rock-salt EuO by GGA-PBE -> maximum magnetic moment on an individual atom 6.58 μ_B, magnetization 2.50 T, absolute value of the spin polarization at E_F 83 %, energy advantage of parallel spin alignment over the best alternative arrangement 18 meV per magnetic atom [experimental value: ordered moment 6.9 μB (rock salt, for Eu), saturation magnetisation 2.38 T (NaCl type)]